{"formula": "monoclinic Pb2LaTaO6", "sg": "C2/m", "xc": "TPSS", "remark": "doubtful: it includes the strain energy of another functional's geometry", "enthalpy of formation [eV/atom]": -2.33}